Computed values

tetragonal germania, Zn dopant on a Ge site, charge 0, spin 1, about Cs symmetry, nucleus: Ge with 6 O at 1.82 to 1.95 Å, 1.95 Å from the atom with the most spin by DD-PBE0 on HSE06 geometries → CQ(⁷³Ge) 22.0 MHz, net unpaired spin inside the atomic Voronoi polyhedron -0.009 electrons